Formula	Space group	System	Method	c-axis lattice thermal conductivity at 100 K from the Boltzmann transport equation with r2SCAN [W/(m·K)]
SnBeAg2Se4	I-42m, #121	temperature: 100, grain: 2	r²SCAN+rVV10	2.31
MgGeAs2	I-42d, #122	temperature: 100	r²SCAN	69.73
GaMgF5	C2221, #20	temperature: 100	r²SCAN	40.59
Cs2HfS3	Cmcm	temperature: 100	r²SCAN+rVV10	2.74